Computed values

Formula; Case; Theory; Remark; Result
amorphous In-Ga oxide (In:Ga = 1:5); "nearest metal to an H on metal at an O vacancy holding one H (charge -1; with two electrons trapped on metals)"; r²SCAN; "such values missed their lab check; a learned potential made the glass; some sites may ionize in a larger cell; some sites include a lasting rearrangement of the glass; most sites are probably less stable than at charge +1"; "size of the quadrupole coupling C_Q of ⁷¹Ga (mean over 22 sites where that is Ga) 21.3 MHz; size of the quadrupole coupling C_Q of ⁷¹Ga (lowest of 22 sites where that is Ga) 7.9 MHz; size of the quadrupole coupling C_Q of ⁷¹Ga (highest of 22 sites where that is Ga) 37.9 MHz; scatter (1σ) of the size of the quadrupole coupling C_Q of ⁷¹Ga (over 22 sites where that is Ga) 7.8 MHz; size of the quadrupole coupling C_Q of ⁷¹Ga (mean over the 11 sites where it's bonded to 3 O and 1 H) 22.0 MHz; size of the quadrupole coupling C_Q of ⁷¹Ga (mean over the 10 sites where it's bonded to 4 O and 1 H) 19.4 MHz"
amorphous mixed oxide of indium, gallium and zinc in the atomic proportions 1:2:1; nearest metal to an H on metal at interstitial H (charge -1); r²SCAN; "such values missed their lab check; a learned potential made the glass; most sites include a lasting rearrangement of the glass; most sites probably have a lower form"; "size of the quadrupole coupling C_Q of ⁷¹Ga (mean over 15 sites where that is Ga) 21.9 MHz; size of the quadrupole coupling C_Q of ⁷¹Ga (lowest of 15 sites where that is Ga) 3.7 MHz; size of the quadrupole coupling C_Q of ⁷¹Ga (highest of 15 sites where that is Ga) 34.2 MHz; scatter (1σ) of the size of the quadrupole coupling C_Q of ⁷¹Ga (over 15 sites where that is Ga) 8.8 MHz; size of the quadrupole coupling C_Q of ⁷¹Ga (mean over the 7 sites where it's bonded to 3 O and 1 H) 21.2 MHz; size of the quadrupole coupling C_Q of ⁷¹Ga (mean over the 8 sites where it's bonded to 4 O and 1 H) 22.4 MHz"
non-crystalline In-Ga oxide of metal composition In:Ga = 3:1; "metal with a share of the trapped electrons at an O vacancy holding one H (charge -1; with two electrons trapped on metals)"; LAK on r²SCAN geometries; "such values missed their lab check; a learned potential made the glass; most sites may ionize in a larger cell; some sites aren't minima in HSE06; some sites include a lasting rearrangement of the glass; most sites are probably less stable than at charge +1"; "size of the quadrupole coupling C_Q of ⁷¹Ga (mean over 8 sites where that is Ga) 24.9 MHz; size of the quadrupole coupling C_Q of ⁷¹Ga (lowest of 8 sites where that is Ga) 16.3 MHz; size of the quadrupole coupling C_Q of ⁷¹Ga (highest of 8 sites where that is Ga) 36.2 MHz; scatter (1σ) of the size of the quadrupole coupling C_Q of ⁷¹Ga (over 8 sites where that is Ga) 6.9 MHz"
amorphous InGaZnO4 of low density (4.75 g/cm³); nearest metal to an H on metal at an O vacancy holding two H (charge 0); HSE06 on r²SCAN geometries; "such values missed their lab check; a learned potential made the glass; some sites include a lasting rearrangement of the glass"; "size of the quadrupole coupling C_Q of ⁷¹Ga (highest of 8 sites where that is Ga) 38.8 MHz; scatter (1σ) of the size of the quadrupole coupling C_Q of ⁷¹Ga (over 8 sites where that is Ga) 11.2 MHz"
non-crystalline Ga-Zn oxide of metal composition Ga:Zn = 1:5; nearest metal to an H on metal at an O vacancy holding two H (charge +2); LAK on r²SCAN geometries; "such values missed their lab check; a learned potential made the glass; some sites include a lasting rearrangement of the glass"; "size of the quadrupole coupling C_Q of ⁷¹Ga (mean over 4 sites where that is Ga) 9.8 MHz; size of the quadrupole coupling C_Q of ⁷¹Ga (lowest of 4 sites where that is Ga) 7.3 MHz; size of the quadrupole coupling C_Q of ⁷¹Ga (highest of 4 sites where that is Ga) 13.5 MHz; scatter (1σ) of the size of the quadrupole coupling C_Q of ⁷¹Ga (over 4 sites where that is Ga) 2.8 MHz"